Within r2SCAN+D3(BJ), orthorhombic LaYO2I2 (space group Imma) is found to have an incompressibility of 33 GPa. triclinic Y2InGa9N12 (space group P1) was studied in DFT (PBE), where its heat of formation equals -0.48 eV atom⁻¹. Within DFT (PBE), a neutral Sc-on-In antisite in rhombohedral InScO3 (space group R32) (40-atom simulation cell, with respect to the elemental phases) is found to have a formation energy of -4.96 eV. Within DFT (PBEsol), InGa4 (space group P4/nbm) (remark: without LO-TO splitting) is found to have a highest optical phonon frequency at Γ of 179 cm⁻¹. Within DFT (PBE), a neutral Si vacancy in SnSiO4 (space group P-421m) (24-atom cell, from the pure elements) is found to have a formation energy of 12.97 eV. The (11-20) surface of α-LiAlO2 (space group R-3m) (7.1 Å film) was studied in DFT (PBEsol) (remark: doubtful: it includes the strain energy of another functional's geometry), where its E_surf equals 2.20 J m⁻². Within DFT (PBEsol), a P-for-N substitution (site 2 of 3) in monoclinic HfTiNbN3 (space group C2) (substituted fraction x = 1/15) is found to have a density of states N(E) averaged over approximately EF ± 0.4 eV of 0.387 states/eV per atom. Within DFT-LDA, AlGa3O6 (space group Cm) is found to have a mean atomic volume of 10.2 Å3/atom.